Computed values

HSEsol gives barium platinate [C2/m] a theoretical band gap of 3.4 eV.
r²SCAN+rVV10 predicts that a monoclinic La<sub>6</sub>GeTe<sub>5</sub>(0 1 0) slab [C2/m] (d<sub>slab</sub> = 6.7 Å) (remark: doubtful: it includes the strain energy of another functional's geometry) has a surface energy γ of 0.8 J m-2.
DFT (r2SCAN) gives a neutral missing niobium atom (VNb) in orthorhombic NbCu<sub>3</sub>S<sub>2</sub>Te<sub>2</sub> [Cmm2] (32 atoms/cell) a largest atomic shift in the host crystal of 0.377 Å.
DFT-PBEsol gives a gallium dopant on a cadmium site (GaCd) in chalcopyrite CdGeAs<sub>2</sub> (on 1 of 8 sublattice sites) a theoretical HOMO-LUMO energy gap ΔE<sub>HL</sub> of 0.000 eV.
hybrid DFT (HSE06) gives a neutral missing copper atom (VCu) in rhombohedral Al<sub>4</sub>CuCo<sub>2</sub>Ru [R-3m] (32 atoms/cell) an electronic DOS in a window of about ±0.4 eV centered on the Fermi energy of 0.377 states/eV per atom.
PET-MAD-S 1.6 (machine-learned potential) predicts that tetragonal Ga<sub>2</sub>SeS<sub>4</sub> [I4/m] has a V/N of 22 A^3/atom.
HSE12 gives a cobalt dopant on a tin site (CoSn) in A15 SnTa<sub>3</sub> (dopant: Co, 25%) an electronic DOS in a window of about ±0.4 eV centered on the Fermi energy of 0.812 states/eV per atom.
DFT-PBEsol gives Ga substituting for Al (6-fold site) in Ca3Mg2Al7 [C2/m] (1 in 21) a substitution energy of -0.2 eV.